aqueous reaction Si(NH2)3-NH2 + OH⁻ (Si–N scission, SiN_x cluster model), 1 further explicit water, etchant at 1 mol/L, associative path; ωB97M-V/SMD//B3LYP-D4 (remark: this method missed its lab check; with so few waters the separated reactants lie too high, so the etchant seems too reactive); Gibbs free energy of the first transition state (Si-O bond formation) relative to the separated reactants at 25 °C 61.7 kJ mol⁻¹; G(first intermediate, adduct) − G(separated reactants) at 25 °C 33.6 kJ mol⁻¹; ΔG(separated reactants → adduct Int2) at 25 °C 22.3 kJ mol⁻¹; Gibbs energy of the third reaction intermediate (adduct) minus the summed Gibbs energies of the individual reactants at 25 °C 18.9 kJ mol⁻¹; free energy of the third transition state (Si-N bond breaking) with respect to the isolated reactants at 25 °C 29.1 kJ mol⁻¹; Gibbs free energy of the product complex relative to the separated reactants at 25 °C -32.9 kJ mol⁻¹
H2O2-induced Hf–N bond breaking without O–O dissociation at an oxidized hafnium nitride surface in water (cluster model: Hf(OH)3-NHHf(OH)3), 3 further explicit waters, etchant at 1 mol/L, a path on which the metal first binds the new group; PBE0-D3(BJ)/SMD//B3LYP-D4 (remark: this method missed its lab check; includes the metal's uptake of water; the metal may hold too few waters; forms with a further bridge, which can be much lower, were left out); Gibbs free energy of the first transition state (Hf-O bond formation) relative to the separated reactants at 25 °C -117.9 kJ mol⁻¹; Gibbs free energy at 25 °C of the 3rd intermediate (bond uncleaved, newly coordinated non-aqua ligand on the metal) minus that of the isolated reactants -158.5 kJ mol⁻¹; G_rel of the 4th TS (Hf–N bond-breaking step, 25 °C, separated reactants as reference) -95.2 kJ mol⁻¹